compound & case & method & remark & result \\
\hline
H-terminated Si(110) (apart from the reaction site) & band of the Si-Cl stretch of Cl bonded to Si (mixed with the motion of the slab's own bonds; one mode per cell) at the reacting site after the step GaCl3(g) → GaCl2* + Cl* (at two bonded surface atoms (bare Si and bare Si)), 1.3 nm² cell & DFT (PBEsol) & not checked against measurements; the product may have lower forms; rough, from few k-points & infrared band strength per cell, summed over the two in-plane axes 26 km/mol \\
α-cristobalite SiO2(101) with 4.9 single silanols per nm² & band of the O-H stretch of hydrogen-bonded OH bonded to Si (mixed with the O-H stretch of weakly hydrogen-bonded OH bonded to Hf and Si; the higher in wavenumber of 2 such; one mode per cell) at the reacting site after the step O-HfCl3* + glycol → O-HfCl2(OCH2CH2OH)* + HCl (earlier: HfCl4 binds at O-H and loses Cl as HCl), 1.6 nm² cell & rev-vdW-DF2 & not checked against measurements; the product may have lower forms & infrared intensity I$_{⊥}$ (per cell, field perpendicular to the surface plane) 190 km/mol \\
β-Si$_{3}$N$_{4}$(0001) surface terminated with 6.0 NH$_{2}$ and 6.0 NH per nm² & band of the symmetric N-H stretch of hydrogen-bonded NH2 bonded to Si (one mode per cell) at the reacting site after the step Ru(chd)(CO)3 → Ru(chd)(CO)2* + CO (chd = 1,3-cyclohexadiene), 1.5 nm² cell & rev-vdW-DF2 & not checked against measurements; the product may have lower forms & infrared intensity I$_{⊥}$ (per cell, field perpendicular to the surface plane) 10 km/mol \\
bare a-InGaZnO$_{4}$ & band of the antisymmetric deformation of CH3 bonded to Ga (2 modes per cell) at the reacting site after the step AlMe2* → AlMe* + Me* (earlier: AlMe3 monomer dissociates at its bond to Me), 1.2 nm² cell & DFT (PBEsol) & not checked against measurements; one small patch, and a learned potential made the glass; the product may have lower forms & infrared intensity I$_{⊥}$ (per cell, field perpendicular to the surface plane) 0.9 km/mol \\
OH-terminated α-Al$_{2}$O$_{3}$(0001) with 15.3 bridging OH nm⁻² & band of the bend of OH bonded to two Al (the 2nd highest in wavenumber of 3 such; one mode per cell) at the reacting site after the step O-H* + O-Hf(OH)3* → (O)2Hf(OH)2* + H2O (earlier: HfCl4 binds at O-H and loses Cl as HCl, then H2O replaces the grafted group's Cl with OH, releasing HCl (three times)), 1.4 nm² cell & DFT (PBEsol) & not checked against measurements; the product may have lower forms & infrared intensity I$_{⊥}$ (per cell, field perpendicular to the surface plane) 1.0 km/mol \\
bare (110)-oriented Mo & band of the rock of CH3 bonded to N (mixed with the antisymmetric N-C stretch of CH3 bonded to N; the 4th highest in wavenumber of 4 such; one mode per cell) at the reacting site before the step NMe2* → NMe* + CH3* (earlier: NMe2 is adsorbed alone), 1.1 nm² cell & r²SCAN+rVV10 & not checked against measurements & infrared intensity I$_{⊥}$ (per cell, field perpendicular to the surface plane) 0.0 km/mol \\
bare Ru(0001) & band of the antisymmetric deformation of CH3 bonded to Al (2 modes per cell) at the reacting site after the step AlMe2(OiPr) → AlMe(OiPr)* + Me*, 1.0 nm² cell & rev-vdW-DF2 & not checked against measurements; the product may have lower forms & infrared intensity I$_{⊥}$ (per cell, field perpendicular to the surface plane) 0.0 km/mol \\
amorphous HfO2 with 6.7 OH per nm² & band of the Hf-O stretch of O bonded to Hf and Mo (mixed with the Mo-O stretch of OH bonded to Hf and Mo; Hf-O stretch of OH bonded to Hf and Mo; the higher in wavenumber of 2 such; one mode per cell) at the reacting site after the step O-H* + MoO2Cl2 → O-MoO2Cl* + HCl, 1.2 nm² cell & DFT (PBEsol) & not checked against measurements; one small patch, and a learned potential made the glass; the product may have lower forms & infrared intensity I$_{⊥}$ (per cell, field perpendicular to the surface plane) 0.3 km/mol \\